beta-cristobalite SiO2 (I-42d, No. 122) / PBE / ΔH_f -2.81 eV/atom [experiment: SiO2 (α quartz, P3121): formation enthalpy = -911 kJ/mol (298.15 K)]
WMo3S4Te4 (Pm), -3% biaxial strain in the (001) plane / rev-vdW-DF2 / cell parameter a 5.591 angstrom / b-axis length 3.244 angstrom / c 13.78 angstrom / mass density 7.378 g/cm^3 / mean NN distance 2.502 angstrom / shortest Mo–X distance (X in the first shell) 2.393 angstrom